Computed values

Q: What does rev-vdW-DF2 give for the tungsten (110) surface with adsorbed AlCl (1.14 nm² cell) (remark: at best metastable in rev-vdW-DF2; a forced packing, past saturation)?
A: The work function (14.1 per nm²) is 5.71 eV and the mean Bader charge per adsorbate (14.1 per nm²) is 0.58 e.

Task: estimate the PBEsol on HSE06 geometries result for N on O's site in bixbyite In2O3 [Ia-3] (charge 0, spin 1/2, about C1 symmetry, nucleus: In with 5 O at 2.14 to 2.27 Å and 1 N at 2.18 Å, 2.18 Å from the atom with the most spin) (remark: the isotropic part lacks core polarization).
Answer: isotropic ¹¹⁵In hyperfine coupling a -153 MHz and axial ¹¹⁵In hyperfine coupling b (A∥ = a + 2b) -2.58 MHz

Q: What does HSE06 ΔSCF give for an Al atom (bonded to 5 O at 1.79 to 1.89 Å; 2.9 Å into the amorphous Al2O3 from the interface) in a stack of Al2O3 on In-terminated InAs(001) (remark: atoms' shifts narrowly missed their lab check; one small model of the interface; the frozen core made Al's shifts 12% off in test molecules)?
A: The core-level Al 2p binding-energy shift (relative to the mean line inside the amorphous Al2O3) is -0.43 eV.

Task: estimate the binary-encounter-Bethe (BEB) theory on Hartree-Fock orbitals with an ωB97M-V threshold result for gaseous BHFCl (name: chlorofluoroborane) (remark: not checked against measurements).
Answer: peak total electron-impact ionization cross section 5.72 Å² and electron energy at the peak of the ionization cross section 84 eV

Task: estimate the HISS result for Cr on Si's site in β-Si3N4 [P63/m] (net spin 2 μB at charge 0 and 3 μB at charge -1) (remark: such barriers missed their lab check, and real ones can be far lower).
Answer: Marcus capture barrier (electron capture at charge 0) 2.30 eV, classical capture barrier from the configuration-coordinate curves (hole capture at charge -1) 0.85 eV and Marcus capture barrier (hole capture at charge -1) 0.75 eV

Q: What does PBEsol ΔSCF on r²SCAN geometries give for B on Si's site next to Hf on Si's site in α-quartz SiO2 [P3221] (charge -1, atom: B with 4 O at 1.46 to 1.49 Å, part of the defect) (remark: such values missed their lab check, which had only other elements)?
A: The core-level B 1s binding-energy shift (relative to B on Si's site at charge -1) is -0.37 eV.

Task: estimate the r²SCAN+rVV10 result for K single atom + 21.8° 5/7 tilt GB (B-B bonds) in free-standing h-BN monolayer (at the transition state for passing through).
Answer: deformation energy of the sheet 8.94 eV

Task: estimate the ωB97M-V//ωB97X-D3(BJ) result for the B(OH2) + H⁺ dissociation channel of isolated BH(OH2)⁺ (remark: not checked against measurements).
Answer: dissociation energy at 0 K 10.41 eV

Q: What does DFT-LDA give for wurtzite GaN with Zn on 16.7% of the cation sites and Ti on 16.7% of the cation sites ((0001) film at -2% biaxial strain, one quasi-random Ga32Zn8Ti8N48 cell) (remark: not checked against measurements)?
A: The electromechanical coupling kt² is 1.0 %.

Q: What does r2SCAN meta-GGA give for a Ga atom (bonded to 4 O; 3.56 Å from the defect) at interstitial H (charge -1; as a hydroxyl; nearest metals Zn at 2.3 Å, Zn at 2.4 Å, Ga at 2.5 Å, In at 2.7 Å and In at 3.0 Å) in amorphous In-Ga-Zn oxide (In:Ga:Zn = 1:2:1) (remark: such values missed their lab check; a learned potential made the glass; metals trap two of the electrons, and in HSE06 such forms are almost never as stable as charge +1)?
A: The quadrupole coupling C_Q of ⁷¹Ga is -9.2 MHz and the field-gradient asymmetry η is 0.36.

Q: What does r²SCAN+rVV10 give for a single Ta adatom on bare θ-TaN(0001), ending in Ta (remark: this method missed its lab check on barriers; the program warned about an electronic state; the slab's magnetism may be an artefact)?
A: The hopping diffusion barrier in the easiest direction is 0.227 eV.

Q: What does B3LYP-D4/C-PCM with no outer waters give for [RuF(OH)(H2O)4]⁺(aq) (octahedral, doublet)?
A: The O-H bond length of the most positive H is 0.973 Å, the zero-point energy is 309.1 kJ/mol and the coordination number of Ru is 6.

Q: What does transition-state theory on r²SCAN+rVV10 give for trichloro(cyclopentadienyl)hafnium adsorbed on a full inhibitor layer of (dimethylamino)trimethylsilane (bound by SiMe3(NMe2) → SiC5H14N* + ½ H2; 1.9 per nm²), less one molecule per cell, on bare (0001) face of ruthenium (1.57 nm² cell) (remark: not checked against measurements; with estimated vibrations)?
A: The Arrhenius activation energy of molecular desorption (250 °C) is 2.79 eV, the log10 of the prefactor of molecular desorption in s⁻¹ (250 °C) is 19.1, the log10 of the rate constant of molecular desorption in s⁻¹ (150 °C) is -14.2, the log10 of the rate constant of molecular desorption in s⁻¹ (250 °C) is -7.8 and the log10 of the rate constant of molecular desorption in s⁻¹ (350 °C) is -3.5.

Task: estimate the CCSD(T)//ωB97X-D3(BJ) result for the gas-phase ion-pair dissociation e⁻ + CoO2 → CoO⁺ + O⁻ + e⁻ (remark: not checked against measurements; a ground state's spin is unsure).
Answer: thermochemical threshold energy at 0 K 10.57 eV

Q: What does LAK ΔSCF on r²SCAN geometries give for a metal with a share of the trapped electrons at interstitial H (charge -1; with two electrons trapped on metals) in amorphous mixed oxide of indium, gallium and zinc in the atomic proportions 2:3:1 (remark: not checked against measurements; a learned potential made the glass; without the cell's charged background, about 0.2 eV higher per unit of positive charge; some sites may ionize in a larger cell; some sites include a lasting rearrangement of the glass; most sites are probably less stable than at charge +1)?
A: The core-level Ga 2p binding-energy shift (relative to its element's mean in the defect-free film, mean over 7 sites where that is Ga) is -0.69 eV, the core-level Ga 2p binding-energy shift (relative to its element's mean in the defect-free film, lowest of 7 sites where that is Ga) is -0.90 eV and the core-level Ga 2p binding-energy shift (relative to its element's mean in the defect-free film, highest of 7 sites where that is Ga) is -0.30 eV.

Q: What does rev-vdW-DF2 give for BH2 on Cl-precovered Mo(110) (8.9 Cl/nm²) (1.12 nm² cell) (remark: the layer rearranges into a higher form than its reference, and a lower one may exist)?
A: The net Bader charge on the adsorbate is -0.63 e, the work function change on adsorption is -0.01 eV and the highest harmonic wavenumber of the adsorbate is 2502 cm-1.

Q: What does r2SCAN meta-GGA give for interfacial Sn in the Cu(111)/SiO2(0001) coincidence interface (crystalline SiO2, α-quartz structure, O-terminated) (one solute atom per 0.66 nm², matched at 4:1 surface cells, rotated by 0°, SiO2 strained by 2.8% and 2.8%) (remark: not checked against measurements; an idealized interface, with no sites tried inside the SiO2; the conductor would break within itself first; the bare oxygen-rich face may have a lower form)?
A: The free-surface segregation energy from a substitutional site in bulk Cu (negative if bound) (solute on the Cu fracture surface) is -1.72 eV.

Task: estimate the binary-encounter-Bethe (BEB) theory on Hartree-Fock orbitals with an ωB97M-V threshold result for gaseous SnCl3(NSi2H6) (name: trichloro(disilylamido)tin) (remark: not checked against measurements).
Answer: electron-impact ionization rate coefficient (Maxwellian electrons, kT = 2 eV) 3e-16 m³/s, electron-impact ionization rate coefficient (Maxwellian electrons, kT = 3 eV) 3.1e-15 m³/s, electron-impact ionization rate coefficient (Maxwellian electrons, kT = 5 eV) 2.5e-14 m³/s and electron-impact ionization rate coefficient (Maxwellian electrons, kT = 10 eV) 1.4e-13 m³/s

Task: estimate the HSE06 hybrid DFT result for a gallium substitutional on hafnium in orthorhombic HfZrO4 [No. 65] (with the pure elements as reservoirs) (remark: a hybrid suits this metal reservoir poorly; not checked against measurements).
Answer: formation energy with Fermi level in mid gap 6.02 eV, most stable charge with Fermi level in mid gap -1 e, formation energy with Fermi level at valence band top (charge -1) 8.68 eV and formation energy with Fermi level at valence band top (charge -3) 19.12 eV

Q: What does DD-RSH-CAM give for interstitial titanium in cubic BAs (remark: a lower state may be missing; a charge may not be stable; this method missed its lab check)?
A: The highest stable charge is 2 e.

Q: What does r2SCAN meta-GGA give for orthorhombic TiSi [No. 62] (remark: not checked against measurements)?
A: The bulk ballistic conductance per area at 300 K (along [100]) is 0.239 ×10¹⁵ S/m².

Q: What does HSE06 on r²SCAN geometries give for a Ga atom (neighbours O at 1.79, 1.84 and 1.84 Å; nearest metal In at 3.01 Å; 2.13 Å from the defect) with the most spin in its sphere at an O vacancy (charge +1; the missing O was bonded to 2 In, 1 Ga and 1 Zn; nearest metals Ga at 2.1 Å, In at 2.2 Å, In at 2.5 Å, Zn at 2.5 Å and In at 3.5 Å) in amorphous mixed oxide of indium, gallium and zinc in the atomic proportions 5:1:3 (remark: a learned potential made the glass; the structure isn't a minimum in HSE06; it may ionize in a larger cell; this form is never the stable one in HSE06)?
A: The net s spin on the atom (in its PAW sphere) is 0.031 electrons, the net p spin on the atom (in its PAW sphere) is 0.043 electrons and the net d spin on the atom (in its PAW sphere) is 0.014 electrons.

Q: What does r²SCAN + T-matrix and Boltzmann transport give for a nickel substitutional on carbon in 3C-SiC [No. 216] (charge +2, Ni relaxed off the site, like an interstitial beside a vacancy, no free-carrier scattering) (remark: this method missed its lab check on dopants that give free carriers; the defect's scattering is probably a little low; may not be converged in the phonon mesh; rough, as it's largely extrapolated to long waves)?
A: The lattice thermal conductivity at 300 K (1e21 defects/cm³) is 64.8 W/(m K).

Task: estimate the r2SCAN meta-GGA result for the oxygen self-interstitial in m-HfO2 (net spin 1 μB at charge -1 and 0 μB at charge -2) (remark: one charge is never the lowest (negative U); the host also self-traps holes; such energies were too low in their lab check).
Answer: vertical photoionization energy (hole release from charge -1) 3.13 eV